DFT results

| Compound | Space group | Functional | Average volume per atom [Å³ per atom] |
|---|---|---|---|
| HfPdF$_{8}$ | No. 15 | r2SCAN+rVV10 | 12.5 |